{"formula": "O-adsorbed RuAl(110) (θ = 8.0 O/nm², initially adsorbate-free surface)", "case": "1.00 nm² cell", "xc": "r²SCAN+rVV10", "remark": "a rebuilt layer, which a real surface needn't reach; r2SCAN+rVV10's magnetism here may be an artefact", "Q_Bader (mean, before modification) of surface Ru that ends up bonded to 1 added O [e]": -1.83, "post-modification mean Bader charge of surface Ru bound to 1 added O [e]": -0.31, "average initial length of the Ru–Al back bonds left unbroken by the modification, for surface Ru atoms that bond to 1 added O [Å]": 2.577, "average length of the unbroken Ru–Al back bonds after surface modification, for surface Ru atoms with 1 added O attached [Å]": 2.740}
{"formula": "HCl/SnO2(110) (rutile, 3.1 molecules nm⁻² adsorbed on the clean surface)", "case": "1.29 nm² cell", "xc": "r²SCAN+rVV10", "remark": "sensitive to the slab's thickness", "Q_Bader (mean, before modification) of surface O that ends up bonded to 1 added H [e]": -1.22, "post-modification mean Bader charge of surface O bound to 1 added H [e]": -1.26, "average initial length of the O–Sn back bonds left unbroken by the modification, for surface O atoms that bond to 1 added H [Å]": 1.978, "average length of the unbroken O–Sn back bonds after surface modification, for surface O atoms with 1 added H attached [Å]": 2.106}
{"formula": "amorphous HfO2 with 6.7 OH per nm², after adsorbing 3.3 HCl per nm²", "case": "1.20 nm² cell", "xc": "r²SCAN+rVV10", "remark": "a rebuilt layer, which a real surface needn't reach; one patch of a glass that a learned potential made", "⟨q_Bader⟩ before modification, lifted surface O bonded to 1 added H [e]": -1.34, "final mean Bader charge on lifted surface O with 1 bonds to added H [e]": -1.31, "initial mean length of the O–Hf back bonds that survive modification, for surface O that ends up lifted and bonded to 1 added H [Å]": 2.160, "mean interatomic distance r(O–Hf) in the modified structure for intact back bonds of outward-displaced surface O coordinated by 1 added H [Å]": 2.258}
{"formula": "initially unpassivated copper (111) surface with nitrogen adsorbed to an areal density of 18.2 atoms/nm²", "case": "0.66 nm² cell", "xc": "r²SCAN+rVV10", "remark": "a rebuilt layer, which a real surface needn't reach", "⟨q_Bader⟩ before modification, lifted surface Cu bonded to 2 added N [e]": -0.01, "final mean Bader charge on lifted surface Cu with 2 bonds to added N [e]": 0.55, "mean Cu–Cu back-bond length before modification (intact bonds, lifted surface Cu bonded to 2 added N) [Å]": 2.513, "average length of the intact Cu–Cu back bonds after surface modification, for a lifted surface Cu bonded to 2 added N [Å]": 2.615}
{"formula": "surface of amorphous InGaZnO4, initially clean, on which O atoms at an areal density of 1.7 nm⁻² have each been replaced with 2 Cl", "case": "1.16 nm² cell", "xc": "r²SCAN+rVV10", "remark": "one patch of a glass that a learned potential made", "Q_Bader (mean, before modification) of surface Ga that ends up bonded to 1 added Cl [e]": 1.90, "post-modification mean Bader charge of surface Ga bound to 1 added Cl [e]": 1.86, "average initial length of the Ga–O back bonds left unbroken by the modification, for surface Ga atoms that bond to 1 added Cl [Å]": 1.882, "average length of the unbroken Ga–O back bonds after surface modification, for surface Ga atoms with 1 added Cl attached [Å]": 1.854}
{"formula": "initially bare α-Al2O3(0001), after replacing 10.2 O per nm² by 2 F each", "case": "1.37 nm² cell", "xc": "r²SCAN+rVV10", "remark": "a rebuilt layer, which a real surface needn't reach", "⟨q_Bader⟩ before modification, lifted surface Al bonded to 3 added F [e]": 2.55, "final mean Bader charge on lifted surface Al with 3 bonds to added F [e]": 2.61, "initial mean length of the Al–O back bonds that survive modification, for surface Al that ends up lifted and bonded to 3 added F [Å]": 1.687, "mean interatomic distance r(Al–O) in the modified structure for intact back bonds of outward-displaced surface Al coordinated by 3 added F [Å]": 1.726}
{"formula": "Si(110), with one H on each top Si atom, after replacing 0.8 H per nm² by Br", "case": "1.25 nm² cell", "xc": "r²SCAN+rVV10", "Q_Bader (mean, before modification) of surface Si that ends up bonded to 1 added Br [e]": 0.67, "post-modification mean Bader charge of surface Si bound to 1 added Br [e]": 0.41, "average initial length of the Si–Si back bonds left unbroken by the modification, for surface Si atoms that bond to 1 added Br [Å]": 2.346, "average length of the unbroken Si–Si back bonds after surface modification, for surface Si atoms with 1 added Br attached [Å]": 2.344}
{"formula": "structurally rearranged fluorine-bearing amorphous SiO2 with 2.8 oxygen atoms per square nanometer each replaced by 2 F", "case": "1.45 nm² cell", "xc": "r²SCAN+rVV10", "remark": "one patch of a glass that a learned potential made", "Q_Bader (mean, before modification) of surface Si that ends up bonded to 1 added F [e]": 3.37, "post-modification mean Bader charge of surface Si bound to 1 added F [e]": 3.38, "average initial length of the Si–O back bonds left unbroken by the modification, for surface Si atoms that bond to 1 added F [Å]": 1.619, "average length of the unbroken Si–O back bonds after surface modification, for surface Si atoms with 1 added F attached [Å]": 1.607}
{"formula": "initially bare Al(100), after adsorbing 6.3 Cl per nm²", "case": "1.27 nm² cell", "xc": "r²SCAN+rVV10", "remark": "a rebuilt layer, which a real surface needn't reach", "Q_Bader (mean, before modification) of surface Al that ends up bonded to 1 added Cl [e]": 0.00, "average initial length of the Al–Al back bonds left unbroken by the modification, for surface Al atoms that bond to 1 added Cl [Å]": 2.843, "average length of the unbroken Al–Al back bonds after surface modification, for surface Al atoms with 1 added Cl attached [Å]": 2.829}
{"formula": "AlN(10-10), with one NH2 on each top Al and one H on each top N, after replacing 6.5 NH2 per nm² by Cl", "case": "0.93 nm² cell", "xc": "r²SCAN+rVV10", "Q_Bader (mean, before modification) of surface Al that ends up bonded to 1 added Cl [e]": 2.51, "post-modification mean Bader charge of surface Al bound to 1 added Cl [e]": 2.50, "average initial length of the Al–N back bonds left unbroken by the modification, for surface Al atoms that bond to 1 added Cl [Å]": 1.898, "average length of the unbroken Al–N back bonds after surface modification, for surface Al atoms with 1 added Cl attached [Å]": 1.891}
{"formula": "hydroxylated anatase TiO2(001) with 4.7 singly coordinated OH per nm², after adsorbing 6.2 HCl per nm²", "case": "1.28 nm² cell", "xc": "r²SCAN+rVV10", "⟨q_Bader⟩ before modification, lifted surface O bonded to 2 added H [e]": -1.17, "final mean Bader charge on lifted surface O with 2 bonds to added H [e]": -1.21}
{"formula": "OH/H2O-terminated GaN(0001) (3:1, one ligand on every top Ga) after OH-to-F exchange at 1.0 sites/nm²", "case": "1.05 nm² cell", "xc": "r²SCAN+rVV10", "remark": "the polar slab has an unscreened field; the starting surface has a lower form", "Q_Bader (mean, before modification) of surface Ga that ends up bonded to 1 added F [e]": 1.74, "post-modification mean Bader charge of surface Ga bound to 1 added F [e]": 1.78, "average initial length of the Ga–N back bonds left unbroken by the modification, for surface Ga atoms that bond to 1 added F [Å]": 1.949, "average length of the unbroken Ga–N back bonds after surface modification, for surface Ga atoms with 1 added F attached [Å]": 1.931}